Calculated properties

* the reaction BO* → B* + O* on Al/Ir-terminated IrAl(110): RPBE//rev-vdW-DF2 activation energy from the adsorbed reactant 1.96 eV
* Mo substituting for Si at the (110) twin boundary in MnP-type NiSi, 1.47 solute atoms per nm²: RPBE (remark: not checked against measurements) lowest segregation energy relative to the same kind of site in bulk NiSi (negative if bound) -1.30 eV
* the gas-phase dissociative electron attachment e⁻ + Mo(NtBu)(NH2)2 → Mo(NtBu)(NH2)⁻ + NH2: B2GP-PLYP-D3(BJ)//ωB97X-D3(BJ) (remark: not checked against measurements; a ground state's spin is unsure; spin-contaminated) 0 K thermochemical threshold energy 2.85 eV
* gas-phase reaction ZnH(nPr) → ZnH2 + propene: CCSD(T)//PBE0-D3(BJ) (remark: not checked against measurements) ΔH_298K for the reaction 102.4 kJ/mol
* reaction RuCp2(g) + 20 H2O(g) → Ru(s) + 10 CO2(g) + 25 H2(g): r2SCAN+rVV10//rev-vdW-DF2 (remark: this method missed its lab check, putting depositions too far uphill) ZPE-uncorrected reaction energy (electronic energies only) 9.88 eV, ΔG_rxn (200 °C, each gas at 1 bar) -1.47 eV, ΔG_rxn (300 °C, each gas at 1 bar) -2.93 eV, ΔG_rxn (400 °C, each gas at 1 bar) -4.46 eV
* Ti(CH3CH(CH2)CH3)(CH3)Cl2 adsorbed on Al-terminated Al3Ti(110): RPBE//rev-vdW-DF2 (remark: the same calculation in rev-vdW-DF2 missed its lab check) formation energy (reference phases: Ti(s), CH4(g), HCl(g), H2(g)) 1.04 eV
* amorphous InGaZnO4, O atom (neighbours Ga at 1.94 Å (which has 5 O), In at 2.08 Å (6 O), Zn at 2.12 Å (5 O), In at 2.39 Å (6 O); 2.18 Å from the defect) at an O vacancy (charge +2; the missing O was bonded to 1 In and 3 Zn; nearest metals Zn at 2.0 Å, Zn at 2.1 Å, In at 2.3 Å, Zn at 2.6 Å and In at 3.2 Å), 1 eV broadening, energy scale calibrated to ZnO's measured peak: r2SCAN with half a core hole (remark: such values missed their lab check; a learned potential made the glass) O K-edge onset energy (σ = 0.25 Mb) 531.58 eV, O K-edge XAS centroid (528–548 eV) 538.80 eV, energy of the 1st of 4 peaks in the oxygen K-edge X-ray absorption spectrum 533.9 eV, energy position of oxygen K-edge XANES peak 2 of 4 536.9 eV, O K-edge XANES peak position (peak 3 of 4) 538.5 eV, photon energy of the 4th of 4 absorption maxima at the oxygen K edge 542.3 eV
* formation of the NbF2Cl2⁺/F⁻ ion pair in electron collisions with free NbF3Cl2 molecules: PBE0-D3(BJ)//ωB97X-D3(BJ) (remark: not checked against measurements) 0 K thermochemical threshold energy 9.55 eV